Calculated properties

r2SCAN gives a Ga atom (with a share of the trapped electrons; neighbours O at 1.86, 1.89 and 1.92 Å; nearest metal Zn at 2.69 Å; 1.62 Å from the defect) at an O vacancy (charge 0; the missing O was bonded to 1 Ga and 3 Zn; nearest metals Ga at 1.6 Å, Zn at 1.8 Å, Zn at 1.8 Å, Zn at 3.1 Å and Ga at 3.4 Å) in a-InGaZnO$_4$ (cooling rate 3 K/ps) (remark: a learned potential made the glass) a sphere-projected s population difference for the same atom (defective minus defect-free) of 0.07.
r2SCAN gives an In atom (with a share of the trapped electrons; neighbours O at 2.16, 2.21, 2.22 and 2.34 Å; nearest metal In at 2.83 Å; 3.59 Å from the defect) at interstitial H (charge -1; as a hydroxyl; nearest metals Zn at 2.3 Å, In at 2.6 Å, In at 2.7 Å, In at 3.0 Å and In at 3.0 Å) in a-InGaZnO (In:Ga:Zn = 2:1:1) (remark: a learned potential made the glass; it may ionize in a larger cell; metals trap two of the electrons, and in HSE06 such forms are almost never as stable as charge +1) a sphere-projected s population difference for the same atom (defective minus defect-free) of 0.16.
r2SCAN gives an In atom (with a share of the trapped electrons; neighbours O at 2.10, 2.16 and 2.19 Å; nearest metal In at 2.85 Å; 3.41 Å from the defect) at interstitial H (charge -1; as a hydroxyl; nearest metals In at 2.7 Å, In at 2.8 Å, In at 2.9 Å, In at 3.0 Å and In at 3.1 Å) in glassy In$_2$O$_3$ (remark: a learned potential made the glass; it may ionize in a larger cell; metals trap two of the electrons, and in HSE06 such forms are almost never as stable as charge +1) a sphere-projected s population difference for the same atom (defective minus defect-free) of 0.16.
r2SCAN predicts that a Ga atom (with a share of the trapped electrons; neighbours O at 1.85, 1.90 and 1.93 Å; nearest metal Ga at 2.47 Å; 1.4 Å from the defect) at an O vacancy (charge 0; the missing O was bonded to 2 Ga and 1 Zn; nearest metals Ga at 1.4 Å, Ga at 1.4 Å, Zn at 2.1 Å, In at 3.1 Å and Zn at 3.2 Å) in a-InGaZnO (In:Ga:Zn = 1:1:2) (remark: a learned potential made the glass) has a sphere-projected s population difference for the same atom (defective minus defect-free) of 0.07.
r2SCAN predicts that an In atom (with a share of the trapped electrons; neighbours O at 2.07, 2.12, 2.32 and 2.51 Å; nearest metal In at 2.74 Å; 2.64 Å from the defect) at interstitial H (charge -1; as a hydroxyl; nearest metals In at 2.6 Å, Ga at 2.7 Å, In at 2.8 Å, In at 2.9 Å and In at 2.9 Å) in a-InGaZnO (In:Ga:Zn = 2:2:1) (remark: a learned potential made the glass; the structure isn't a minimum in HSE06; metals trap two of the electrons, and in HSE06 such forms are almost never as stable as charge +1; includes a lasting rearrangement of the glass) has a sphere-projected s population difference for the same atom (defective minus defect-free) of 0.17.